Computed values

Calculations on rock-salt HfN (space group Fm-3m) (+2.25% biaxial strain in the (001) plane) with MACE-MPA-0 (machine-learned potential) yield an energy relative to the unstrained cell of 18.59 meV/atom and a mean in-plane stress, positive in tension of 10.78 GPa. With WC, we obtain for Pb2MgBr6 (space group P-3m1) a calculated band gap of 2.61 eV. Calculations on Ag2MnSnS4 (space group I-42m, tetragonal) ((001) in-plane biaxial strain of -1%) with PBEsol yield a volume of 22.4 Å³ per atom. Calculations on Cd4Se2STe (space group Pmm2, orthorhombic) (uniaxial strain ε = -1.5% along [100]) with r2SCAN yield a longest distance from Se to its first shell of neighbours of 2.673 Å and a mean transverse strain of 0.531 %. Calculations on Ag3AsO3 (space group R3c, rhombohedral) ((0001) in-plane biaxial strain of +2%) with PBE0@PBE yield a calculated smallest direct gap of 3.904 eV. With r2SCAN, we obtain for SnSi2CGe2 (space group P3m1) (-3% uniaxial strain along [0001]) a lattice constant a of 3.814 Å, a lattice constant c of 18.29 Å, a density of 4.787 g/cm³, a mean distance to the nearest neighbour of 2.201 Å, a shortest distance from C to its first shell of neighbours of 1.874 Å and a longest distance from C to its first shell of neighbours of 1.882 Å. With HSE06@PBE, we obtain for a nanosheet of BiSbSeTe2 (remark: doubtful) an ionization potential of 5.84 eV. Calculations on PbGeSi4N8 (space group Pm, monoclinic) with PBE yield a density of 4.941 g/cm³, a mean distance to the nearest neighbour of 1.781 Å, a lattice constant a of 7.870 Å, a lattice constant b of 3.047 Å, a lattice constant c of 8.057 Å and a β of the conventional cell of 118.7 °.